| compound | symmetry | case | functional | result |
|---|---|---|---|---|
| P4ON6 | Pc | - | r²SCAN | distance to the convex hull 11 meV atom⁻¹; atomisation energy per atom 4.75 eV/atom; mass density 2.62 g/cm^3 |
| Sc3Sb | Pmmn | 121Sb nuclear gamma resonance (NGR) spectrum | r²SCAN | chemical isomer shift of antimony with respect to InSb 2.12 mm/s; quadrupolar coupling constant at the Sb nucleus -2.60 mm/s; electric field gradient (EFG) V_zz at antimony nuclei 5.92 ×10²¹ V/m²; Sb quadrupolar asymmetry parameter η_Q 0.42 |